compound & system & theory & remark & result \\
\hline
metathesis reaction SiH$_2$Cl$_2$ + Zn(C$_2$H$_5$)$_2$ → SiH$_2$ClCH$_2$CH$_3$ + Zn(C$_2$H$_5$)Cl in the gas phase & - & PBE0-D3(BJ)//ωB97X-D3(BJ) & not checked against measurements & reaction enthalpy at 298 K -84.4 kJ/mol \\
bare ruthenium(0001) & reaction AlEt3 → AlEt2* + Et* (AlEt3 = triethylaluminium), A = 1.01 nm² per cell & RPBE//r2SCAN+rVV10 & not checked against measurements; other bonds change too & reaction energy (from the separated reactants to the adsorbed products, with the surface annealed) -0.72 eV \\
an isolated pair of neutral P and Nb atoms & lowest electronic state found, positive if the Nb end is positive & scalar-relativistic r2SCAN & - & dipole moment (0.2 Å apart) -1.18 D; dipole moment (0.25 Å apart) -0.23 D; dipole moment (0.3 Å apart) -1.09 D; dipole moment (0.35 Å apart) -1.68 D; dipole moment (0.4 Å apart) -0.24 D; dipole moment (0.45 Å apart) 3.27 D \\
appearance of Cl⁺ from gaseous HfCl$_2$(OH)$_2$ under electron impact (co-products: HfCl(OH)$_2$ + 2 e⁻) & - & CCSD(T)//ωB97X-D3(BJ) & not checked against measurements & thermochemical threshold energy at 0 K 18.20 eV \\